Computed values

crystal  space group  theory  absorption of a small sphere in water (400 to 700 nm) [μm²/μm³]  absorption of a small sphere in water (700 to 1350 nm) [μm²/μm³]
orthorhombic intermetallic La2Ag3Zn  Pmm2, orthorhombic  r2SCAN meta-GGA  34  3.7
cubic intermetallic NbMoMn4  F-43m, cubic  r2SCAN meta-GGA  9.8  3.3
tetragonal intermetallic Y2IrAg  P4/mmm, tetragonal  r2SCAN meta-GGA  26  7.9
tetragonal barium silver indium antimonide (Ba2Ag3InSb4)  P-4m2, tetragonal  r2SCAN+rVV10  14  7.9
Sr2Ca2Zn  I4/mmm  r2SCAN meta-GGA  61  6.1
hexagonal intermetallic Mg3RuAg2In3  P-62m, hexagonal  r2SCAN meta-GGA  13  4.5
hexagonal intermetallic Y3PdGa5  P-62m, hexagonal  r2SCAN meta-GGA  12  3.6
orthorhombic ordered Ta1.5Nb1.5B2  Amm2, orthorhombic  r2SCAN meta-GGA  12  4.6
orthorhombic strontium magnesium germanide (Sr3Mg4Ge4)  Immm, orthorhombic  r2SCAN meta-GGA  7.3  1.2
tetragonal yttrium palladium tin germanide (Y2Pd4SnGe3)  P-4m2, tetragonal  r2SCAN meta-GGA  23  5.8
tetragonal intermetallic Sc3TaRh12  P4/mmm, tetragonal  r2SCAN meta-GGA  13  2.5
Cu6Si  R-3m  r2SCAN meta-GGA  26  2.4
SrLaSi3  Cmcm  r2SCAN meta-GGA  16  7.3
In7Sn5  Pmm2  r2SCAN meta-GGA  4.1  1.2
Sr2AgAu3Sb4  P-4m2  r2SCAN+rVV10  14  7.9
La6Ag5Sn  Immm  r2SCAN meta-GGA  23  6.4